Computed values

Compound; Symmetry; Functional; Result
triclinic C13H12Br2N4OZn; P-1; r2SCAN+rVV10 shifted to the HSE06 gap; "calculated onset above band gap 0.06 eV; onset of direct absorption at 10 per μm 2.51 eV; direct absorption at 589 nm 0.00 per μm; efficiency of an ideal solar cell 0.5 μm thick by direct absorption 11.3 %"
monoclinic TmTbK2Te4; P2/m; r2SCAN+rVV10 shifted to the HSE06 gap; "refractive index at 589 nm (perpendicular to the ab plane) 2.58; refractive index at 589 nm (along a) 2.89; refractive index at 589 nm (along b) 2.89"
tetragonal GaZn2BaSi; I4mm; r2SCAN; "reflectance (450 nm) 54 %; reflectance (550 nm) 49 %; reflectance (633 nm) 46 %; reflectance (650 nm) 46 %"
hexagonal Ga2CaBaSi2; P6_3/mmc; r2SCAN; "field gradient Vzz (Si) -1.52 ×10²¹ V/m²; field gradient's asymmetry (Si) 0.00"